TASK run on AgZnInSe3 [Cm, monoclinic] finished: computed band gap = 1.09 eV
r2SCAN run on B2 TiAl [Pm-3m, cubic] finished: magnetic moment per atom = 0.00 Bohr magnetons per atom
HSE06 with independent particles run on Ag2ZnGeTe4 [I-4, tetragonal] finished: ion-clamped IPA dielectric constant computed on HSE06 bands = 9.00, optical absorption coefficient at 248 nm (HSE06 bands) = 91.82 per μm
Boltzmann equation in the hybrid HSE06 run on chalcopyrite-type BeSiP2 finished: κ_C/(κ_P + κ_C) at room temperature (phonon BTE, HSE06) = 0.39 %, ratio of largest to smallest principal lattice thermal conductivity at room temperature from the phonon Boltzmann equation at the HSE06 level = 1.05, smallest principal value of the HSE06 BTE lattice thermal conductivity tensor at room temperature = 136.34 W/(m K), average fractional linewidth Γ/ω at room temperature from the HSE06 phonon BTE = 0.22 %, Tr(κ_ph)/3 at room temperature at the HSE06 level = 138.65 W/(m K)
rev-vdW-DF2 run on SrO3 [Aea2, orthorhombic] finished: magnetic moment per atom = 0.00 Bohr magnetons per atom
r2SCAN+rVV10 run on Pd3AgBi (10-2) [P2_1/m, monoclinic] finished: surface energy γ = 1.36 J m-2
r2SCAN+rVV10 run on FeAsSe [P21/c] finished: magnetic moment per atom = 0.00 Bohr magnetons per atom
r2SCAN run on MnOs [Pmma, orthorhombic] finished: theoretical density = 15.15 g/cm3, signed distance to the hull of all other phases (positive above) = 48 meV/atom, cohesive energy (E_coh) = 5.73 eV atom⁻¹, total density of states (TDOS) at E_F = 0.66 per eV per atom
r2SCANh run on LiHgPO4 [Pnma, orthorhombic] finished: E_f = -1.92 eV atom⁻¹
HSE06 run on LaCrSbO6 [Cc, monoclinic], temperature: 300 (remark: without scattering by spins) finished: largest principal value of the lattice thermal conductivity tensor at room temperature (HSE06, phonon BTE) = 4.62 W/(m K), average isotopically pure lattice thermal conductivity at room temperature (BTE, HSE06) = 4.26 W/(m K), κ_L along a at room temperature (HSE06, BTE) = 4.62 W/(m K), lattice contribution to the thermal conductivity along b at room temperature (Boltzmann transport, HSE06 hybrid functional) = 4.38 W/(m K), lattice part of the thermal conductivity parallel to c at room temperature (Boltzmann transport theory, HSE06 hybrid DFT) = 3.76 W/(m K)
r2SCAN run on MnSb3 [Im-3, cubic] finished: computed band gap = 0.00 eV
r2SCAN run on Zn4SeS3 [P-43m, cubic] finished: magnetic moment per atom = 0.00 Bohr magnetons per atom